Simulation summary

* amorphous InGaZnO₄ quenched at 3 K/ps, O atom (bonded to 2 In and 2 Zn; 3.47 Å from the defect) at interstitial H (charge +1; as a hydroxyl; nearest metals Zn at 2.5 Å, Zn at 2.6 Å, In at 2.7 Å, Zn at 2.9 Å and Zn at 3.0 Å): HSE06 on r2SCAN geometries (remark: such values missed their lab check; a learned potential made the glass) nuclear quadrupole coupling constant C_Q of ¹⁷O 2.81 MHz